Calculated properties

Ti6Mo2Cu3Ni (I4mm) by r2SCAN (remark: doubtful: the cell and its end members may not have kept one structure) → mixing enthalpy with respect to P4/mmm Ti3MoCu2 and P4/mmm Ti3MoNi2 2.022 meV per atom
Ti6Mo2CuNi3 (I4mm) by PET-OMat-S (machine-learned potential) (remark: doubtful: the cell and its end members may not have kept one structure) → mixing enthalpy with respect to P4/mmm Ti3MoCu2 and P4/mmm Ti3MoNi2 -0.573 meV per atom